HSEsol+SOC predicts that Ti6CuTeSe (P-6, #174) (remark: doubtful: it includes the strain energy of another functional's geometry) has an E_mix (ref. Ti6CuTe2 and Ti6CuSe2, both P-62m) of 4.731 meV/atom.